Task: estimate the r2SCAN meta-GGA result for La5ScZn6 (space group Immm).
Answer: spectral width of the indefinite-permittivity range 0.00 eV and mean imaginary dielectric constant ε₂ due to interband transitions at wavelengths of 800 to 2500 nm 36